Computed values

Crystal	Symmetry	System	Theory	Remark	Result
Cd₃Zn₃STe₅	P1, triclinic	-	DFT-LDA	-	theoretical largest spacing between adjacent energy levels near the Fermi level 0.455 eV; theoretical energy gap between occupied and unoccupied states 0.455 eV
ZrTi₃NbN₅	R3m, rhombohedral	neutral antisite Nb on the Zr sublattice (Nb_Zr), pure-element reservoirs, 40-atom supercell	DFT (PBEsol)	doubtful: the cell isn't fully relaxed	E_form 1.18 eV
Sc₂Hf₃N₄(101̄1) slab	P3̄m1, trigonal	d_slab = 10.8 Å	hybrid DFT (HSE06)	-	theoretical band gap 0.00 eV
double perovskite Sr₂CuOsO₆	-	-	DFT (r2SCAN)	-	V/N 12.3 A^3/atom
Be₂Y₂SiO₇(100) slab	P4̄2₁m, tetragonal	d_slab = 10.9 Å	DFT (r2SCAN)	-	theoretical band gap 4.80 eV
Cd₃HgS₂Te₂	R3m, rhombohedral	substitutional Cl on the S site (Cl_S) (next to 4 Cd), site fraction 1/8	hybrid DFT (HSE06)	-	theoretical largest spacing between adjacent energy levels near the Fermi level 0.372 eV; theoretical energy gap between occupied and unoccupied states 0.000 eV
InAl₄BP₆	Cm, monoclinic	-	GFN1-xTB (tight binding)	-	V/N 20.7 A^3/atom
CsCNSe(010) slab	Pnma, orthorhombic	d_slab = 6.3 Å	HSE12	-	theoretical minimum direct band gap 5.007 eV
MoNiB2	Pnma	-	hybrid DFT (HSE06)	-	theoretical band gap 0.00 eV
BaMgS₂	-	(001) film, thickness t ≈ 9 Å (ordered-cell indices)	DFT (PBEsol)	-	ionization energy 4.40 eV
L21 MnCo₂Sn	-	substitutional Sb on the Mn site (Sb_Mn), site fraction 1/8	DFT (PBEsol)	-	cell parameter a 5.948 Å; average distance from the dopant site to its 8 nearest neighbors 2.567 Å; ΔV/V (per-atom volumes) 2.453 %
Ca₂AgPdZn	C2/c, monoclinic	-	DFT (PBEsol)	-	formation energy from the elements -0.47 eV atom⁻¹